Simulation summary

Within transition-state theory on rev-vdW-DF2//r²SCAN+rVV10 (no better than guessing on published processes), the initial uptake of (cyclopentadienyl)trimethoxohafnium with no inhibitor on bare cubic TaN(100), distorted versus amorphous SiO2 with 4.1 OH per nm² (under 10 Pa of precursor) (remark: this method missed its lab check on sticking probabilities; first steps on ideal surfaces, not a film's selectivity; one patch of a glass that a learned potential made; the slab has a lower form; this approach missed its lab check on selectivity; uptake on TaN(100) may be too high) is found to have a base-10 logarithm of the TaN(100)-to-SiO₂ uptake rate ratio at 150 °C of 0.0, a base-10 logarithm of the TaN(100)-to-SiO₂ uptake rate ratio at 250 °C of 0.3 and a base-10 logarithm of the TaN(100)-to-SiO₂ uptake rate ratio at 350 °C of 1.6.